* HfTa5N6 [P-3m1, no. 164]: HISS density of states N(E) averaged over approximately E_F ± 0.4 eV 0.224 states/eV per atom
* Hf5Si3 [P63/mcm, no. 193]: LDA density of states N(E) averaged over approximately E_F ± 0.4 eV 0.500 states/eV per atom
* CaMgCu [P4/nmm], neutral Ca vacancy, 48-atom cell: r²SCAN density of states N(E) averaged over approximately E_F ± 0.4 eV 0.540 states/eV per atom
* Pt5PdGe2Si [Cm]: r2SCAN+D3(BJ) density of states N(E) averaged over approximately E_F ± 0.4 eV 0.203 states/eV per atom
* Au5Sn [R32, no. 155]: HSE06 density of states N(E) averaged over approximately E_F ± 0.4 eV 0.238 states/eV per atom
* Ti5Te4 [I4/m], Hf substituting for Ti (7-fold site), 1 in 15: HSE06 density of states N(E) averaged over approximately E_F ± 0.4 eV 0.604 states/eV per atom
* YRu4P2 [P42/mnm, no. 136]: PBEsol density of states N(E) averaged over approximately E_F ± 0.4 eV 0.751 states/eV per atom, arithmetic mean of the Voigt and Reuss shear moduli 87.56 GPa, Young's modulus E in the Hill approximation 233.8 GPa, single-crystal elastic constant C11 330.5 GPa, single-crystal elastic constant C12 215.0 GPa, single-crystal elastic constant C13 161.6 GPa
* ScAu [Pm-3m], Cd substituting for Sc, 1 in 16: r2SCAN-L density of states N(E) averaged over approximately E_F ± 0.4 eV 0.743 states/eV per atom
* ZrRhAl2 [P4/mmm, no. 123], Ga-on-Al substitution, 1 in 16: PBEsol density of states N(E) averaged over approximately E_F ± 0.4 eV 0.559 states/eV per atom
* Ba2NbMoO6 [Fm-3m, no. 225], Sc-on-Mo substitution, 1 in 4: r²SCAN (remark: doubtful: the average over energy may be far from the value at the Fermi level itself, and can even change the other way) density of states N(E) averaged over approximately E_F ± 0.4 eV 0.091 states/eV per atom, spin polarisation in the vicinity of the Fermi level 37.89 %
* Mg4IrRh3 [R-3m], neutral Ir vacancy, 32-atom cell: HSEsol density of states N(E) averaged over approximately E_F ± 0.4 eV 0.407 states/eV per atom
* Ti4V2C3N3 [P3m1, no. 156]: WC density of states N(E) averaged over approximately E_F ± 0.4 eV 0.440 states/eV per atom
* SrYNi2Ge4 [C2, no. 5], Ba-on-Sr substitution, 1 in 4: r2SCAN+rVV10 density of states N(E) averaged over approximately E_F ± 0.4 eV 0.399 states/eV per atom
* HfRhPdSn [F-43m], neutral Hf vacancy, 32-atom cell: HSE06 density of states N(E) averaged over approximately E_F ± 0.4 eV 0.459 states/eV per atom
* MgRh3B [Pm-3m, no. 221]: HSE06 density of states N(E) averaged over approximately E_F ± 0.4 eV 0.500 states/eV per atom, arithmetic mean of the Voigt and Reuss shear moduli 114.7 GPa, Young's modulus E in the Hill approximation 288.8 GPa, single-crystal elastic constant C11 432.5 GPa, single-crystal elastic constant C12 83.93 GPa, single-crystal elastic constant C44 86.07 GPa
* ZrTiNi4 [Cmmm]: PBEsol density of states N(E) averaged over approximately E_F ± 0.4 eV 0.890 states/eV per atom, mixing energy relative to TiNi2 and ZrNi2 in the I4/mmm structure 22.39 meV/atom